Calculated properties

DFT (r2SCAN) run on PaCuGe (P-6m2) finished: shortest Cu–Ge distance = 2.36 Å, shortest Pa–Cu distance = 3.07 Å
r2SCAN+U shifted to the HSE06 gap run on ZnNi4O8 (R-3m, no. 166) finished: n_o(589 nm) = 3.08, c-axis refractive index at 589 nm = 2.58